Computed values

crystal  system  theory  remark  result
bare Ru(0001)  reaction HfCp(NMe2)3 → C11H22HfN3* + H* (by C-H scission; HfCp(NMe2)3 = (cyclopentadienyl)tris(dimethylamido)hafnium) at a full inhibitor layer of C6H6 (bound by C6H6 → C6H6*; 2.5 per nm²), 1.57 nm² cell  optB88-vdW//r2SCAN+rVV10  not checked against measurements; includes a rearrangement of the surface; the inhibitors move aside, over an unknown barrier  ΔE, separated reactants → adsorbed products -0.05 eV
reaction 5/4 Mo3Si(s) + MoF5(g) → 19/4 Mo(s) + 5/4 SiF4(g)  -  rev-vdW-DF2  this method missed its lab check, putting depositions too far uphill  reaction energy (electronic) -4.02 eV; Gibbs free energy of reaction at 200 °C and 1 bar partial pressure of each gas -3.92 eV; Gibbs free energy of reaction at 300 °C and 1 bar partial pressure of each gas -3.90 eV; Gibbs free energy of reaction at 400 °C and 1 bar partial pressure of each gas -3.89 eV
a-WO3 surface (4.1 OH nm⁻²) representing the native oxide of tungsten  reaction [C2H3O2]* + Hf(NMe2)4 → NMe2* + [C2H3O2]Hf(NMe2)3 (Hf(NMe2)4 = tetrakis(dimethylamido)hafnium) at a full inhibitor layer of acetic acid (bound by AcOH + OH* → C2H3O2* + H2O; 3.4 per nm²), 1.46 nm² cell  HSE06-D3(BJ)//r2SCAN+rVV10  not checked against measurements; its electronic state is in doubt; may be too low, as electrons probably enter the slab's coarsely sampled conduction band; one patch of a glass that a learned potential made  ΔE, separated reactants → adsorbed products -1.85 eV; ΔEr for non-interacting reactants going to non-interacting products -0.94 eV
a-SiO2 with an OH site density of 4.1 sites/nm²  reaction [C4H12NSi]* + Mo(C6H6)2 → [C4H12NSi]Mo(C6H6)* + C6H6 at a full inhibitor layer of bis(dimethylamino)dimethylsilane (bound by SiMe2(NMe2)2 + H* → SiC4H12N* + C2H7N; 2.1 per nm²), 1.45 nm² cell, gas at 10 Pa  transition-state theory on ωB97M-V//r2SCAN+rVV10  not checked against measurements; from a constrained structure, not a true saddle; one patch of a glass that a learned potential made; the slab has a lower form; with estimated vibrations  Arrhenius activation energy of the reaction from the adsorbed state at 250 °C 1.71 eV; log10[k(250 °C)/s⁻¹] for the adsorbed precursor state reacting -4.5